First-principles data

| formula | symmetry | functional | remark | mean distance to the nearest neighbour [Å] |
|---|---|---|---|---|
| TaNb₃O₁₀ | Pm, #6 | r2SCAN | doubtful | 1.851 |